First-principles data

At the HSE06 ΔSCF on r²SCAN+rVV10 geometries level, a surface O atom (bonded to H and Si, and to Al of the adsorbate; 0.3 Å below the adsorbate-free surface's top heavy atom) beside intact adsorbed AlH3(NEtMe2) on (101)-oriented α-cristobalite SiO$_2$ with a single-silanol surface concentration of 4.9 × 10¹⁴ cm⁻² (surface coverage 0.61 nm⁻²) (remark: its lab check passed, but had no case like this) shows a core-level O 1s binding energy (from the vacuum level of the adsorbate-free surface, calibrated to one measured line) of 538.88 eV and a core-level O 1s binding-energy shift (relative to the substrate's own line) of 0.93 eV.
According to r²SCAN, Al at the Cu(111)/TaN(0001) coincidence interface with N-terminated WC-type TaN (lowest-energy site, one solute atom per 0.66 nm², 4:3 surface unit cell match, twist angle 30°, TaN strain -0.6% and -0.6%) (remark: an idealized interface, with no sites tried inside the TaN) has a shortest Al-N distance from the solute of 1.95 Å, a shortest Al-Cu distance from the solute of 2.53 Å, a Bader charge of the Al solute of 2.09 e, a Hirshfeld magnetic moment of the Al solute of 0.00 μB and a Voronoi volume of the Al solute of 10.7 Å³.